| formula | system | method | remark | 0 K thermochemical limit for the reaction [eV] |
|---|---|---|---|---|
| gas-phase electron-impact dissociative ionization CH2FCHF2 + e⁻ → H⁺ + CHF2CHF + 2e⁻ | parent molecule: 1,1,2-trifluoroethane | PBE0-D3(BJ)//ωB97X-D3(BJ) | - | 17.74 |
| gas-phase electron-impact dissociative ionization CrO(OH) + e⁻ → OH⁺ + CrO + 2e⁻ | - | CCSD(T)//ωB97X-D3(BJ) | not checked against measurements; some of this molecule's thresholds have a large triples correction | 17.75 |
| gas-phase electron-impact dissociative ionization GaCl3(PH3) + e⁻ → Cl⁺ + GaCl2(PH3) + 2e⁻ | - | ωB97M-V//ωB97X-D3(BJ) | not checked against measurements | 17.32 |
| the gas-phase dissociative electron attachment e⁻ + WH5 → WH4 + H⁻ | - | ωB97M-V//ωB97X-D3(BJ) | not checked against measurements | 1.51 |
| gas-phase dissociative electron attachment e⁻ + AlHMe → AlH⁻ + CH3 | - | ωB97M-V//ωB97X-D3(BJ) | not checked against measurements | 1.79 |
| the gas-phase dissociative ionization e⁻ + SnMe2(tBu) → SnMe2 + tBu⁺ + 2 e⁻ | - | PBE0-D3(BJ)//ωB97X-D3(BJ) | not checked against measurements | 7.97 |
| e + NbF3 → F + NbF2+ + 2e (dissociative ionization, gas phase) | - | B2GP-PLYP-D3(BJ)//ωB97X-D3(BJ) | not checked against measurements; a ground state's spin is unsure | 13.76 |
| gas-phase dissociative ionization e⁻ + AlMeBr2 → AlMeBr + Br⁺ + 2 e⁻ | - | PBE0-D3(BJ)//ωB97X-D3(BJ) | not checked against measurements | 16.02 |
| gas-phase dissociative ionization e⁻ + GeMe2Et → GeMe2⁺ + C2H5 + 2 e⁻ | - | r2SCAN-D4//ωB97X-D3(BJ) | not checked against measurements | 9.59 |
| dissociative electron capture by gaseous MoOS2 to give MoOS + S⁻ | - | r2SCAN-D4//ωB97X-D3(BJ) | not checked against measurements | 2.24 |
| e + PtCl3 → Cl + PtCl2+ + 2e (dissociative ionization, gas phase) | - | B2GP-PLYP-D3(BJ)//ωB97X-D3(BJ) | not checked against measurements | 12.33 |
| dipolar dissociation (DD) channel e⁻ + VBr3 → Br⁻ + [VBr2]⁺ + e⁻ (gas phase) | - | PBE0-D3(BJ)//ωB97X-D3(BJ) | not checked against measurements | 8.43 |